Simulation summary

## Li3TbDy2Se6 (space group C2/m)
r2SCAN meta-GGA results
remark: 4f levels left out
calculated band gap: 1.94 eV

## Cl₄InK₂Tl (space group P2/m, monoclinic)
r2SCAN+rVV10 results
mean Bader charge (K): 0.85 e
mean Bader charge (Tl): 0.72 e
mean Bader charge (In): 0.78 e
mean Bader charge (Cl): -0.80 e

## CoPtTe₄ (space group C2/m, monoclinic)
r2SCAN+rVV10 results
electrons per atom (filled shells, Te 5p): 4.1
band centre from the Fermi level (filled shells, Te 5p): -3.48 eV

## FeOF3 (space group P-1)
r2SCAN+U+rVV10 shifted to the HSE06 gap results
refractive index at 589 nm (at 4° from c): 1.43
refractive index at 589 nm (nearly perpendicular to the bc plane): 1.50
refractive index at 589 nm (perpendicular to the ac plane): 1.58

## Bi₃Pd₅ (space group Cmcm, orthorhombic)
r2SCAN meta-GGA results
width of hyperbolic range: 0.00 eV
mean interband ε2 from 800 to 2500 nm: 54

## Bi₄Sr₃ (space group Cmcm, orthorhombic)
r2SCAN+rVV10 results
mean Bader charge (Sr): 1.37 e
mean Bader charge (Bi): -1.03 e

## Ni₄Pa₃Si₄ (space group Immm, orthorhombic)
r2SCAN meta-GGA results
resistivity times mean free path along worst axis: 25.8 ×10⁻¹⁶ Ω m²

## Sm-type Tm
r2SCAN meta-GGA results
interband ε2 (0.5 eV): 48
interband ε2 (0.75 eV): 33
interband ε2 (1 eV): 25
interband ε2 (1.25 eV): 23
interband ε2 (1.5 eV): 24
interband ε2 (2 eV): 19